Li2Cu2NCl (#71), ε_biax = +1.5% in the (010) plane; PBE0; calculated lowest direct bandgap 3.420 eV
Bi2SiWO8 (#6); PBE0@PBE; calculated lowest direct bandgap 4.133 eV
Cs2Au2I3Cl3 (#42), -1.2% uniaxial deformation along [001]; HSE06@PBE; calculated lowest direct bandgap 1.106 eV
AlP (#186), at p = 10 GPa; PBE0@PBE; calculated lowest direct bandgap 4.253 eV; vs experimental value: AlP (F-43m) at ambient pressure: smallest direct gap 3.55 eV (300 K)
Ge2OF2 (#12), ε_biax = -1% in the (001) plane; HSE06@PBE; calculated lowest direct bandgap 4.280 eV
ordered Sn0.2Si0.8C (#119), ε_biax = +0.75% in the (100) plane; GFN1-xTB (tight binding); calculated lowest direct bandgap 2.125 eV
Mo4S5Se3 (Cm), -2.4% biaxial strain in the (100) plane; PBE+D3(BJ); calculated lowest direct bandgap 1.173 eV
NaAlH4 (#88); GW (G0W0 from PBE); calculated lowest direct bandgap 6.973 eV